- monoclinic tribarium tungstate (Ba3WO6) (C2/m, no. 12): r2SCAN meta-GGA r2SCAN Eg w/o SOC 3.05 eV
- monoclinic K3LiO6Pd2 (C2/m, no. 12): r2SCAN meta-GGA r2SCAN Eg w/o SOC 1.68 eV
- orthorhombic P2S6Ti (Fdd2, no. 43): r2SCAN meta-GGA r2SCAN Eg w/o SOC 1.64 eV
- Cs2AsBrCl6 (Fm-3m): r2SCAN meta-GGA r2SCAN Eg w/o SOC 0.23 eV
- orthorhombic F7Sc2Tl (Cmmm, no. 65): r2SCAN meta-GGA r2SCAN Eg w/o SOC 5.05 eV
- monoclinic CaGeH2O4 (Cc, no. 9): r2SCAN meta-GGA r2SCAN Eg w/o SOC 4.66 eV
- C13H13N5O6 (P-1): r2SCAN meta-GGA r2SCAN Eg w/o SOC 2.34 eV
- orthorhombic Cs2MgTe2 (Ibam, no. 72): r2SCAN meta-GGA r2SCAN Eg w/o SOC 2.87 eV